crystal, symmetry, functional, bulk modulus [GPa]
Co₃Pt₆Cu₂Ni, No. 12, EAM (force field), 214